Q: What does r2SCAN+U give for CdCoFeF₆ (P4₂nm)?
A: The magnetisation is 0.10 T.

Task: estimate the r²SCAN result for SrAg₅Al₂ (Immm).
Answer: interband ε2 (3 eV) 3.5 and interband ε2 (5 eV) 4.8

Task: estimate the r2SCAN+rVV10 result for CsTl₃Cl₄ (Cmmm).
Answer: volume 34.4 Å³ per atom

Q: What does r2SCAN+rVV10 give for Am₃SbTe₂ (Immm)?
A: The sizes of spin moments (with spin-orbit coupling, Am) is 6.26 μB, the sizes of spin moments (with spin-orbit coupling, Sb) is 0.17 μB and the net spin moment (with spin-orbit coupling) is 19.58 μB per formula unit.

Q: What does r2SCAN+rVV10 give for K₃OCl (Pnma)?
A: The field gradient Vzz (O) is -0.73 ×10²¹ V/m², the field gradient's asymmetry (O) is 0.92, the quadrupole coupling size (O) is 0.451 MHz, the highest NQR line (O) is 0.121 MHz, the field gradient Vzz (Cl) is -0.33 ×10²¹ V/m² and the field gradient's asymmetry (Cl) is 0.09.

Task: estimate the r²SCAN result for Ca₃Mg₅Ag (P6̄2m).
Answer: nearest neighbours (Mg–Ag) 2.90 Å, nearest neighbours (Mg–Mg) 3.18 Å and nearest neighbours (Ca–Ag) 3.21 Å

Task: estimate the r2SCAN+U shifted to the HSE06 gap result for CoTe₆O₁₃ (P1̄).
Answer: refractive index at 589 nm (at 42° from b) 2.22, refractive index at 589 nm (at 48° from c) 2.31 and refractive index at 589 nm (at 53° from b) 2.32

Task: estimate the r²SCAN result for Ba5Ge3 (P4/ncc).
Answer: formation energy -0.65 eV per atom

Task: estimate the r2SCAN+rVV10 result for Rb₂Li₂CaBr₆ (C2/m).
Answer: energy above hull 71 meV/atom, cohesive energy 3.39 eV/atom and density 3.20 g/cm³

Q: What does r2SCAN+rVV10 shifted to the HSE06 gap give for ZrTeS₄ (P2/m)?
A: The computed onset above band gap is 0.17 eV, the onset of direct absorption at 10 per μm is 1.89 eV and the efficiency of an ideal solar cell 0.5 μm thick by direct absorption is 26.8 %.

Task: estimate the r²SCAN result for FePd₆Te (P4/mmm).
Answer: states at Fermi level with spin-orbit coupling 0.79 per eV per atom

Task: estimate the r2SCAN+rVV10 result for Cs2GeB4S9 (C2).
Answer: formation energy -0.79 eV per atom